Calculated properties

crystal	case	theory	remark	d(C–Ga) at the TS (bond formed) [angstrom]	d(In–N) at the TS (bond formed) [angstrom]	R(In-C) in the transition-state geometry, bond broken [angstrom]	lower-bound estimate of the transition structure's imaginary frequency [1/cm]
otherwise clean (10-10)-oriented GaN surface	reaction In(CH3)2* → InCH3* + CH3* (decomposition of an adsorbed fragment; the group's CH3 moves to a surface Ga atom that is three or more bonds from its site, and its In atom bonds to a surface N atom that is two bonds from its site) at two bonded surface atoms (Ga-H and N-In(CH3)2), lateral cell area of 1.32 nm²	r2SCAN+rVV10	the surface rearranged as it relaxed	2.45	2.26	2.27	87